DFT results

[r2SCANh] SrFeO4 in I41/amd: volume per atom = 15.2 Å^3/atom